Y2TiCu6 in P6/mmm; DFT-PBEsol; density of states within about 0.2 eV of the Fermi level: 0.835 states/eV per atom